Relaxed structures from a DFT study of a neutral Te atom on Si's site in clean Si(001)-2×1, with its top two layers of Ge

They can include metastable forms and reference structures, such as a clean host or a free molecule. Learned potentials proposed many of the starting structures, and made any amorphous part.

A slab (Ge32H32Si191Te), relaxed in r2SCAN+rVV10 with the first 64 atoms held:
256
Lattice="15.3748 0 0 0 15.3748 0 0 0 32.5" pbc="T T F"
H 1.133 1.922 6
H 2.711 1.922 6
H 4.977 1.922 6
H 6.554 1.922 6
H 8.82 1.922 6
H 10.398 1.922 6
H 12.664 1.922 6
H 14.242 1.922 6
H 1.133 5.766 6
H 2.711 5.766 6
H 4.977 5.766 6
H 6.554 5.766 6
H 8.82 5.766 6
H 10.398 5.766 6
H 12.664 5.766 6
H 14.242 5.766 6
H 1.133 9.609 6
H 2.711 9.609 6
H 4.977 9.609 6
H 6.554 9.609 6
H 8.82 9.609 6
H 10.398 9.609 6
H 12.664 9.609 6
H 14.242 9.609 6
H 1.133 13.453 6
H 2.711 13.453 6
H 4.977 13.453 6
H 6.554 13.453 6
H 8.82 13.453 6
H 10.398 13.453 6
H 12.664 13.453 6
H 14.242 13.453 6
Si 0 1.922 6.968
Si 3.844 1.922 6.968
Si 7.687 1.922 6.968
Si 11.531 1.922 6.968
Si 0 5.766 6.968
Si 3.844 5.766 6.968
Si 7.687 5.766 6.968
Si 11.531 5.766 6.968
Si 0 9.609 6.968
Si 3.844 9.609 6.968
Si 7.687 9.609 6.968
Si 11.531 9.609 6.968
Si 0 13.453 6.968
Si 3.844 13.453 6.968
Si 7.687 13.453 6.968
Si 11.531 13.453 6.968
Si 0 0 8.327
Si 3.844 0 8.327
Si 7.687 0 8.327
Si 11.531 0 8.327
Si 0 3.844 8.327
Si 3.844 3.844 8.327
Si 7.687 3.844 8.327
Si 11.531 3.844 8.327
Si 0 7.687 8.327
Si 3.844 7.687 8.327
Si 7.687 7.687 8.327
Si 11.531 7.687 8.327
Si 0 11.531 8.327
Si 3.844 11.531 8.327
Si 7.687 11.531 8.327
Si 11.531 11.531 8.327
Si 1.922 0 9.682
Si 5.766 0 9.686
Si 9.609 0 9.682
Si 13.453 0 9.686
Si 1.922 3.844 9.682
Si 5.765 3.844 9.686
Si 9.609 3.844 9.682
Si 13.453 3.844 9.687
Si 1.922 7.688 9.682
Si 5.766 7.687 9.686
Si 9.609 7.688 9.682
Si 13.453 7.688 9.687
Si 1.922 11.531 9.682
Si 5.765 11.531 9.686
Si 9.609 11.531 9.682
Si 13.453 11.531 9.686
Si 1.922 1.922 11.039
Si 5.766 1.922 11.046
Si 9.61 1.922 11.038
Si 13.453 1.922 11.047
Si 1.921 5.766 11.039
Si 5.766 5.766 11.047
Si 9.61 5.765 11.039
Si 13.453 5.766 11.047
Si 1.921 9.61 11.038
Si 5.765 9.609 11.046
Si 9.609 9.61 11.039
Si 13.453 9.609 11.047
Si 1.922 13.453 11.039
Si 5.766 13.453 11.047
Si 9.609 13.453 11.039
Si 13.453 13.453 11.045
Si 0.005 1.921 12.402
Si 3.839 1.92 12.401
Si 7.693 1.921 12.4
Si 11.526 1.92 12.402
Si 0.005 5.765 12.402
Si 3.838 5.766 12.401
Si 7.693 5.765 12.401
Si 11.526 5.766 12.402
Si 0.005 9.611 12.402
Si 3.838 9.61 12.4
Si 7.692 9.611 12.401
Si 11.526 9.61 12.402
Si 0.004 13.453 12.4
Si 3.839 13.454 12.401
Si 7.692 13.452 12.401
Si 11.527 13.453 12.4
Si 3.837 0 13.762
Si 7.696 -0.001 13.759
Si 0.008 3.843 13.761
Si 3.836 3.843 13.758
Si 7.698 3.842 13.76
Si 11.526 3.843 13.76
Si 0.005 7.688 13.76
Si 3.833 7.689 13.76
Si 7.695 7.688 13.758
Si 11.523 7.688 13.761
Si 0.005 11.533 13.761
Si 3.835 11.532 13.759
Si 7.694 11.531 13.762
Si 11.523 11.533 13.76
Si 0.008 15.373 13.76
Si 11.526 15.373 13.761
Si 1.924 3.842 15.135
Si 5.767 3.84 15.099
Si 9.613 3.841 15.136
Si 13.454 3.842 15.106
Si 1.918 7.69 15.136
Si 5.764 7.692 15.099
Si 9.607 7.689 15.135
Si 13.452 7.689 15.106
Si 1.921 11.536 15.134
Si 5.763 11.533 15.104
Si 9.609 11.534 15.136
Si 13.45 11.533 15.105
Si 1.922 15.372 15.136
Si 5.768 15.373 15.104
Si 9.61 15.37 15.133
Si 13.456 15.373 15.105
Si 5.765 5.766 16.444
Si 1.92 1.92 16.501
Si 5.77 1.921 16.456
Si 9.623 1.916 16.497
Si 13.461 1.919 16.458
Si 1.915 5.765 16.499
Si 9.616 5.766 16.499
Si 13.453 5.766 16.454
Si 1.909 9.615 16.498
Si 5.761 9.61 16.457
Si 9.611 9.611 16.501
Si 13.445 9.612 16.458
Si 1.923 13.454 16.506
Si 5.766 13.453 16.459
Si 9.608 13.452 16.507
Si 13.453 13.453 16.459
Si 3.869 1.904 17.834
Si 7.675 1.905 17.829
Si 11.565 1.91 17.839
Si 15.357 1.924 17.847
Si 3.87 5.768 17.824
Si 7.661 5.764 17.824
Si 11.558 5.77 17.841
Si 15.348 5.761 17.841
Si 3.856 9.626 17.83
Si 7.662 9.627 17.834
Si 11.549 9.607 17.846
Si 15.341 9.621 17.839
Si 7.661 13.449 17.843
Si 3.87 13.457 17.843
Si 11.554 13.455 17.841
Si 15.352 13.451 17.841
Si 3.851 3.841 19.172
Si 7.702 3.84 19.178
Si 11.587 3.839 19.181
Si 15.34 3.846 19.213
Si 3.83 7.69 19.179
Si 7.68 7.69 19.172
Si 11.566 7.685 19.213
Si 15.318 7.692 19.181
Si 3.868 11.536 19.202
Si 7.644 11.534 19.219
Si 11.556 11.534 19.197
Si 15.33 11.537 19.212
Si 3.887 15.372 19.218
Si 7.662 15.37 19.202
Si 11.576 15.369 19.211
Si 15.35 15.372 19.197
Si 5.774 3.682 20.522
Si 1.927 3.837 20.507
Si 9.648 3.831 20.484
Si 1.882 7.7 20.484
Si 9.604 7.694 20.506
Si 5.757 7.849 20.524
Si 1.917 11.536 20.496
Si 9.606 11.536 20.498
Si 1.925 15.37 20.498
Si 9.614 15.37 20.496
Si 13.447 3.845 20.643
Si 13.458 7.686 20.643
Si 5.745 11.538 20.644
Si 13.432 11.537 20.636
Si 5.785 15.367 20.644
Si 13.474 15.369 20.636
Si 1.923 1.916 21.826
Si 9.634 1.921 21.813
Si 1.838 5.78 21.801
Si 9.691 5.751 21.801
Si 1.895 9.611 21.812
Si 9.607 9.615 21.826
Si 1.92 13.453 21.837
Si 9.611 13.453 21.836
Si 13.452 1.916 22.009
Si 13.453 5.766 22.026
Si 13.454 9.616 22.009
Si 5.765 13.453 22.036
Si 13.453 13.453 22.021
Si 5.784 1.893 22.065
Te 5.764 5.765 22.128
Si 5.745 9.638 22.066
Ge 11.477 1.802 23.338
Ge 0.052 2.026 23.348
Ge 11.479 9.504 23.347
Ge 0.054 9.727 23.337
Ge 3.775 1.806 23.365
Ge 7.796 2.039 23.359
Ge 0.033 5.625 23.376
Ge 11.497 5.907 23.376
Ge 3.732 9.492 23.359
Ge 7.755 9.727 23.365
Ge 0.05 13.301 23.367
Ge 7.742 13.292 23.371
Ge 3.789 13.615 23.372
Ge 11.48 13.605 23.366
Ge 8.081 5.548 23.556
Ge 3.446 5.988 23.559
Ge 2.845 11.568 24.193
Ge 10.559 11.552 24.204
Ge 8.684 15.339 24.194
Ge 0.972 15.353 24.205
Ge 2.77 3.793 24.291
Ge 10.666 3.845 24.338
Ge 0.861 7.686 24.345
Ge 8.759 7.74 24.291
Ge 11.036 0.025 25.041
Ge 0.494 11.505 25.041
Ge 3.331 0.021 25.061
Ge 0.408 3.8 25.062
Ge 11.121 7.731 25.062
Ge 8.2 11.512 25.06
Ge 8.287 3.701 25.186
Ge 3.24 7.833 25.191

A slab (Ge32H32Si191Te), relaxed in r2SCAN+rVV10 with the first 64 atoms held:
256
Lattice="15.3748 0 0 0 15.3748 0 0 0 32.5" pbc="T T F"
H 1.133 1.922 6
H 2.711 1.922 6
H 4.977 1.922 6
H 6.554 1.922 6
H 8.82 1.922 6
H 10.398 1.922 6
H 12.664 1.922 6
H 14.242 1.922 6
H 1.133 5.766 6
H 2.711 5.766 6
H 4.977 5.766 6
H 6.554 5.766 6
H 8.82 5.766 6
H 10.398 5.766 6
H 12.664 5.766 6
H 14.242 5.766 6
H 1.133 9.609 6
H 2.711 9.609 6
H 4.977 9.609 6
H 6.554 9.609 6
H 8.82 9.609 6
H 10.398 9.609 6
H 12.664 9.609 6
H 14.242 9.609 6
H 1.133 13.453 6
H 2.711 13.453 6
H 4.977 13.453 6
H 6.554 13.453 6
H 8.82 13.453 6
H 10.398 13.453 6
H 12.664 13.453 6
H 14.242 13.453 6
Si 0 1.922 6.968
Si 3.844 1.922 6.968
Si 7.687 1.922 6.968
Si 11.531 1.922 6.968
Si 0 5.766 6.968
Si 3.844 5.766 6.968
Si 7.687 5.766 6.968
Si 11.531 5.766 6.968
Si 0 9.609 6.968
Si 3.844 9.609 6.968
Si 7.687 9.609 6.968
Si 11.531 9.609 6.968
Si 0 13.453 6.968
Si 3.844 13.453 6.968
Si 7.687 13.453 6.968
Si 11.531 13.453 6.968
Si 0 0 8.327
Si 3.844 0 8.327
Si 7.687 0 8.327
Si 11.531 0 8.327
Si 0 3.844 8.327
Si 3.844 3.844 8.327
Si 7.687 3.844 8.327
Si 11.531 3.844 8.327
Si 0 7.687 8.327
Si 3.844 7.687 8.327
Si 7.687 7.687 8.327
Si 11.531 7.687 8.327
Si 0 11.531 8.327
Si 3.844 11.531 8.327
Si 7.687 11.531 8.327
Si 11.531 11.531 8.327
Si 1.922 0 9.682
Si 5.766 0 9.687
Si 9.609 0 9.682
Si 13.453 0 9.687
Si 1.922 3.844 9.682
Si 5.766 3.844 9.687
Si 9.609 3.844 9.682
Si 13.453 3.844 9.687
Si 1.922 7.687 9.682
Si 5.766 7.687 9.687
Si 9.609 7.687 9.682
Si 13.453 7.687 9.687
Si 1.922 11.531 9.682
Si 5.765 11.531 9.687
Si 9.61 11.531 9.682
Si 13.453 11.531 9.687
Si 1.921 1.922 11.038
Si 5.766 1.922 11.047
Si 9.611 1.921 11.037
Si 13.453 1.922 11.047
Si 1.921 5.765 11.039
Si 5.766 5.766 11.047
Si 9.61 5.766 11.039
Si 13.453 5.766 11.048
Si 1.921 9.61 11.037
Si 5.765 9.609 11.047
Si 9.61 9.609 11.038
Si 13.453 9.609 11.047
Si 1.921 13.453 11.038
Si 5.766 13.453 11.048
Si 9.61 13.453 11.038
Si 13.453 13.453 11.047
Si 0.005 1.921 12.402
Si 3.838 1.921 12.4
Si 7.694 1.92 12.4
Si 11.526 1.921 12.402
Si 0.005 5.765 12.403
Si 3.838 5.766 12.401
Si 7.693 5.765 12.401
Si 11.526 5.766 12.403
Si 0.005 9.61 12.402
Si 3.837 9.611 12.4
Si 7.693 9.61 12.4
Si 11.526 9.61 12.402
Si 0.004 13.452 12.401
Si 3.838 13.454 12.401
Si 7.693 13.451 12.401
Si 11.527 13.454 12.401
Si 3.835 0.001 13.761
Si 7.698 -0.001 13.759
Si 11.526 0 13.762
Si 0.009 3.842 13.762
Si 3.836 3.843 13.758
Si 7.7 3.842 13.759
Si 11.527 3.843 13.761
Si 0.005 7.688 13.761
Si 3.831 7.689 13.759
Si 7.695 7.688 13.758
Si 11.522 7.689 13.762
Si 0.005 11.531 13.762
Si 3.833 11.532 13.759
Si 7.696 11.53 13.761
Si 11.524 11.533 13.761
Si 0.007 15.373 13.761
Si 13.455 -0.001 15.106
Si 1.925 3.841 15.137
Si 5.769 3.839 15.096
Si 9.613 3.842 15.137
Si 13.455 3.841 15.106
Si 1.918 7.689 15.137
Si 5.763 7.692 15.096
Si 9.607 7.69 15.137
Si 13.451 7.69 15.106
Si 1.92 11.535 15.136
Si 5.764 11.533 15.1
Si 9.61 11.533 15.138
Si 13.451 11.532 15.106
Si 1.921 15.373 15.138
Si 5.767 15.373 15.1
Si 9.611 15.371 15.136
Si 5.766 5.765 16.439
Si 1.919 1.92 16.504
Si 5.773 1.92 16.453
Si 9.624 1.918 16.501
Si 13.461 1.92 16.46
Si 1.914 5.765 16.501
Si 9.618 5.766 16.501
Si 13.453 5.766 16.453
Si 1.907 9.613 16.501
Si 5.758 9.612 16.453
Si 9.612 9.611 16.504
Si 13.445 9.611 16.46
Si 1.921 13.454 16.507
Si 5.765 13.453 16.454
Si 9.61 13.452 16.507
Si 13.453 13.453 16.459
Si 3.874 1.901 17.831
Si 7.674 1.908 17.831
Si 11.566 1.912 17.843
Si 3.872 5.765 17.821
Si 7.659 5.766 17.821
Si 11.56 5.767 17.842
Si 15.345 5.764 17.842
Si 3.857 9.623 17.831
Si 7.657 9.63 17.831
Si 15.339 9.619 17.843
Si 3.872 13.452 17.839
Si 7.659 13.454 17.839
Si 11.555 13.451 17.843
Si 15.35 13.455 17.843
Si 15.355 1.93 17.852
Si 11.551 9.601 17.852
Si 15.345 0.002 19.201
Si 3.852 3.837 19.168
Si 7.696 3.844 19.178
Si 11.586 3.841 19.189
Si 15.334 3.852 19.219
Si 3.836 7.687 19.178
Si 7.679 7.694 19.168
Si 11.572 7.679 19.218
Si 15.32 7.69 19.188
Si 3.867 11.536 19.204
Si 7.638 11.54 19.21
Si 11.561 11.529 19.201
Si 15.33 11.54 19.21
Si 3.893 15.366 19.21
Si 7.664 15.37 19.204
Si 11.575 15.366 19.21
Si 9.616 0.003 20.496
Si 5.769 3.683 20.528
Si 1.929 3.845 20.498
Si 9.639 3.834 20.481
Si 1.892 7.697 20.481
Si 9.602 7.686 20.498
Si 5.762 7.848 20.528
Si 1.915 11.528 20.496
Si 9.6 11.536 20.485
Si 1.931 15.369 20.486
Si 13.466 0.001 20.64
Si 5.746 11.541 20.642
Si 13.44 11.53 20.64
Si 5.785 15.366 20.642
Si 13.445 3.85 20.658
Si 13.461 7.681 20.658
Si 1.916 1.918 21.814
Si 9.638 1.928 21.818
Si 1.834 5.779 21.804
Si 9.696 5.752 21.803
Si 1.894 9.603 21.817
Si 9.615 9.613 21.814
Si 1.921 13.454 21.832
Si 9.61 13.452 21.831
Si 13.422 1.917 22.023
Si 13.483 9.614 22.023
Si 5.766 13.453 22.038
Si 13.453 13.453 22.019
Si 5.782 1.889 22.064
Te 5.765 5.766 22.131
Si 13.452 5.766 22.058
Si 5.749 9.642 22.063
Ge 0.039 2.013 23.336
Ge 11.492 9.518 23.336
Ge 3.764 1.829 23.365
Ge 11.445 1.879 23.366
Ge 7.791 2.041 23.359
Ge 0.055 5.664 23.393
Ge 11.476 5.867 23.394
Ge 3.74 9.492 23.358
Ge 0.086 9.652 23.365
Ge 7.767 9.703 23.365
Ge 0.047 13.287 23.374
Ge 7.743 13.29 23.381
Ge 3.788 13.618 23.381
Ge 11.484 13.619 23.374
Ge 8.092 5.511 23.584
Ge 3.437 6.022 23.586
Ge 2.83 11.566 24.185
Ge 10.561 11.561 24.196
Ge 0.97 15.344 24.196
Ge 8.701 15.342 24.185
Ge 2.739 3.816 24.285
Ge 8.791 7.716 24.284
Ge 10.755 3.863 24.608
Ge 0.777 7.668 24.607
Ge 11.052 0.052 25.03
Ge 0.376 3.797 25.039
Ge 11.153 7.733 25.039
Ge 0.479 11.479 25.029
Ge 3.334 0.034 25.059
Ge 8.197 11.499 25.059
Ge 8.241 3.679 25.215
Ge 3.292 7.854 25.216

A slab (Ge32H32Si191Te), relaxed in r2SCAN+rVV10 with the first 64 atoms held:
256
Lattice="15.3748 0 0 0 15.3748 0 0 0 32.5" pbc="T T F"
H 1.133 1.922 6
H 2.711 1.922 6
H 4.977 1.922 6
H 6.554 1.922 6
H 8.82 1.922 6
H 10.398 1.922 6
H 12.664 1.922 6
H 14.242 1.922 6
H 1.133 5.766 6
H 2.711 5.766 6
H 4.977 5.766 6
H 6.554 5.766 6
H 8.82 5.766 6
H 10.398 5.766 6
H 12.664 5.766 6
H 14.242 5.766 6
H 1.133 9.609 6
H 2.711 9.609 6
H 4.977 9.609 6
H 6.554 9.609 6
H 8.82 9.609 6
H 10.398 9.609 6
H 12.664 9.609 6
H 14.242 9.609 6
H 1.133 13.453 6
H 2.711 13.453 6
H 4.977 13.453 6
H 6.554 13.453 6
H 8.82 13.453 6
H 10.398 13.453 6
H 12.664 13.453 6
H 14.242 13.453 6
Si 0 1.922 6.968
Si 3.844 1.922 6.968
Si 7.687 1.922 6.968
Si 11.531 1.922 6.968
Si 0 5.766 6.968
Si 3.844 5.766 6.968
Si 7.687 5.766 6.968
Si 11.531 5.766 6.968
Si 0 9.609 6.968
Si 3.844 9.609 6.968
Si 7.687 9.609 6.968
Si 11.531 9.609 6.968
Si 0 13.453 6.968
Si 3.844 13.453 6.968
Si 7.687 13.453 6.968
Si 11.531 13.453 6.968
Si 0 0 8.327
Si 3.844 0 8.327
Si 7.687 0 8.327
Si 11.531 0 8.327
Si 0 3.844 8.327
Si 3.844 3.844 8.327
Si 7.687 3.844 8.327
Si 11.531 3.844 8.327
Si 0 7.687 8.327
Si 3.844 7.687 8.327
Si 7.687 7.687 8.327
Si 11.531 7.687 8.327
Si 0 11.531 8.327
Si 3.844 11.531 8.327
Si 7.687 11.531 8.327
Si 11.531 11.531 8.327
Si 1.922 0 9.682
Si 5.765 0 9.686
Si 9.609 0 9.682
Si 13.453 0 9.686
Si 1.922 3.844 9.682
Si 5.766 3.844 9.686
Si 9.609 3.844 9.682
Si 13.453 3.844 9.687
Si 1.922 7.687 9.682
Si 5.765 7.688 9.686
Si 9.609 7.687 9.682
Si 13.453 7.687 9.687
Si 1.922 11.531 9.682
Si 5.766 11.531 9.686
Si 9.609 11.531 9.682
Si 13.453 11.531 9.686
Si 1.921 1.922 11.038
Si 5.765 1.922 11.047
Si 9.61 1.922 11.038
Si 13.453 1.922 11.047
Si 1.921 5.766 11.039
Si 5.766 5.766 11.047
Si 9.61 5.766 11.039
Si 13.453 5.766 11.047
Si 1.921 9.609 11.038
Si 5.766 9.609 11.047
Si 9.61 9.609 11.038
Si 13.453 9.609 11.047
Si 1.922 13.453 11.039
Si 5.766 13.453 11.046
Si 9.609 13.453 11.039
Si 13.453 13.453 11.046
Si 0.005 1.921 12.402
Si 3.838 1.921 12.4
Si 7.692 1.92 12.401
Si 11.526 1.922 12.402
Si 0.005 5.766 12.402
Si 3.839 5.765 12.401
Si 7.692 5.766 12.401
Si 11.526 5.765 12.402
Si 0.005 9.609 12.402
Si 3.839 9.611 12.401
Si 7.693 9.61 12.4
Si 11.526 9.611 12.402
Si 0.005 13.453 12.401
Si 3.839 13.453 12.401
Si 7.692 13.453 12.401
Si 11.527 13.453 12.401
Si 0.005 -0.001 13.761
Si 3.835 0 13.759
Si 7.695 0 13.762
Si 11.523 -0.001 13.759
Si 0.005 3.843 13.76
Si 3.833 3.843 13.76
Si 7.695 3.842 13.758
Si 11.523 3.844 13.762
Si 0.008 7.687 13.762
Si 3.836 7.689 13.758
Si 7.698 7.688 13.76
Si 11.526 7.688 13.76
Si 0.008 11.532 13.759
Si 3.836 11.531 13.762
Si 7.696 11.531 13.759
Si 11.526 11.532 13.761
Si 13.45 -0.001 15.104
Si 1.919 3.842 15.136
Si 5.765 3.839 15.099
Si 9.606 3.842 15.136
Si 13.453 3.842 15.106
Si 1.925 7.689 15.136
Si 5.766 7.692 15.099
Si 9.612 7.689 15.136
Si 13.453 7.689 15.106
Si 1.921 11.534 15.136
Si 5.767 11.533 15.103
Si 9.609 11.536 15.134
Si 13.456 11.532 15.105
Si 1.922 15.37 15.134
Si 5.764 15.373 15.103
Si 9.61 15.372 15.135
Si 5.766 5.766 16.445
Si 1.909 1.917 16.498
Si 5.761 1.921 16.455
Si 9.611 1.919 16.502
Si 13.445 1.919 16.457
Si 1.915 5.766 16.5
Si 9.616 5.765 16.5
Si 13.453 5.766 16.455
Si 1.92 9.612 16.502
Si 5.77 9.611 16.455
Si 9.623 9.614 16.498
Si 13.461 9.612 16.458
Si 1.922 13.453 16.505
Si 5.766 13.453 16.459
Si 9.609 13.453 16.505
Si 13.453 13.453 16.458
Si 3.857 1.906 17.83
Si 7.661 1.903 17.833
Si 11.55 1.924 17.846
Si 15.341 1.91 17.839
Si 3.871 5.763 17.825
Si 7.66 5.768 17.825
Si 11.558 5.761 17.841
Si 15.348 5.77 17.841
Si 3.87 9.628 17.833
Si 7.674 9.625 17.83
Si 11.565 9.621 17.839
Si 15.356 9.607 17.846
Si 3.869 13.449 17.842
Si 7.662 13.457 17.842
Si 11.554 13.452 17.839
Si 15.352 13.454 17.839
Si 3.829 3.839 19.182
Si 7.683 3.841 19.171
Si 11.565 3.845 19.212
Si 15.319 3.839 19.18
Si 3.848 7.69 19.171
Si 7.702 7.692 19.182
Si 11.587 7.692 19.18
Si 15.341 7.686 19.212
Si 3.887 11.535 19.218
Si 7.666 11.537 19.201
Si 11.577 11.538 19.211
Si 15.351 11.534 19.196
Si 3.866 15.369 19.2
Si 7.644 15.371 19.218
Si 11.555 15.372 19.196
Si 15.329 15.368 19.211
Si 5.761 3.677 20.526
Si 1.881 3.829 20.487
Si 9.604 3.835 20.508
Si 1.927 7.695 20.508
Si 9.65 7.702 20.487
Si 5.77 7.854 20.526
Si 1.925 11.536 20.498
Si 9.616 11.54 20.496
Si 1.915 15.366 20.496
Si 9.607 15.37 20.498
Si 13.459 3.843 20.642
Si 13.447 7.688 20.642
Si 5.789 11.541 20.64
Si 13.475 11.538 20.635
Si 5.743 15.365 20.64
Si 13.431 15.369 20.635
Si 1.889 1.918 21.815
Si 9.603 1.916 21.831
Si 1.848 5.751 21.797
Si 9.683 5.78 21.796
Si 1.928 9.615 21.831
Si 9.642 9.613 21.815
Si 1.922 13.452 21.834
Si 9.609 13.454 21.833
Si 13.447 1.915 22.009
Si 13.453 5.765 22.02
Si 13.459 9.617 22.009
Si 5.766 13.453 22.031
Si 13.453 13.453 22.021
Si 5.742 1.887 22.065
Te 5.765 5.766 22.119
Si 5.789 9.643 22.065
Ge 0.047 1.782 23.339
Ge 11.484 9.749 23.339
Ge 7.751 1.786 23.362
Ge 3.73 2.046 23.353
Ge 11.475 2.037 23.35
Ge 11.495 5.631 23.372
Ge 0.035 5.9 23.372
Ge 0.056 9.494 23.35
Ge 7.801 9.485 23.353
Ge 3.781 9.744 23.361
Ge 3.791 13.3 23.367
Ge 11.479 13.313 23.365
Ge 0.052 13.593 23.365
Ge 7.741 13.605 23.367
Ge 3.463 5.57 23.552
Ge 8.068 5.96 23.551
Ge 0.975 11.542 24.201
Ge 8.678 11.558 24.193
Ge 2.853 15.347 24.194
Ge 10.556 15.364 24.202
Ge 0.869 3.831 24.302
Ge 8.738 3.771 24.295
Ge 10.661 7.7 24.3
Ge 2.792 7.76 24.294
Ge 0.501 0.009 25.041
Ge 11.03 11.522 25.04
Ge 8.197 0.005 25.059
Ge 11.104 3.814 25.063
Ge 0.427 7.717 25.063
Ge 3.334 11.525 25.059
Ge 3.237 3.71 25.173
Ge 8.294 7.82 25.172
